{"compound": "C10H16O4", "space_group": "#2", "method": "r2SCAN+rVV10", "hole mass (at 14° from [110]) [m_e]": 2.9, "hole mass (at 25° from [1−10]) [m_e]": 17, "hole mass (at 8° from [011]) [m_e]": 22}
{"compound": "TlCaInCl6", "space_group": "P-31c", "method": "r2SCAN+rVV10", "hole mass (in the ab plane) [m_e]": 1.7, "hole mass (along c) [m_e]": 0.81}
{"compound": "Pa2NpO7", "space_group": "#166", "method": "r2SCAN", "hole mass (in the ab plane) [m_e]": 7.5}
{"compound": "SrAgSbTe3", "space_group": "#11", "method": "r2SCAN+rVV10", "hole mass (along b) [m_e]": 0.31, "hole mass (along a) [m_e]": 3.1, "hole mass (normal to the ab plane) [m_e]": 23}